{"compound": "otherwise Cl-terminated Si(001)-(2×1)", "system": "reaction P(SiH3)3(g) → P(SiH3)2* + SiH3* (dissociative adsorption) at the two atoms of one dimer (bare Si and bare Si), 2.36 nm² cell", "method": "r2SCAN+rVV10", "Δμz per cell at the TS relative to the surface before reaction (z along the outward normal) [e Å]": 0.47, "TS partial charge on the reacting P atom (Hirshfeld partitioning) [e]": -0.01, "product-state change in the outward cell dipole, referenced to the surface before the step [e Å]": 0.26}
{"compound": "α-cristobalite SiO2(101) with 4.9 single silanols per nm²", "system": "reaction Zn-O-H* + TiCl4 → Zn-O-TiCl3* + HCl (next cycle's ligand exchange; following O-H* + ZnMe2 → O-ZnMe* + CH4 and then O-ZnMe* + H2O → O-Zn(OH)* + CH4; the grafted Zn is bonded to one O and one OH of the surface), 1.63 nm² cell", "method": "r2SCAN+rVV10", "remark": "other bonds change too", "Δμz per cell at the TS relative to the surface before reaction (z along the outward normal) [e Å]": -0.50}
{"compound": "Ge(111), with one H on each top Ge atom", "system": "etch step (*Ge)GeF3 → *GeF + GeF2(g) (GeF2 leaving), 1.25 nm² cell", "method": "r2SCAN+rVV10", "transition-state shift in the cell's outward dipole moment, referenced to the surface before the step [e Å]": -0.14, "Hirshfeld charge at the saddle point on the F atom taking part in the reaction [e]": -0.21, "post-reaction outward dipole of the simulation cell minus that of the pre-reaction surface (any gas-phase product excluded) [e Å]": 0.38}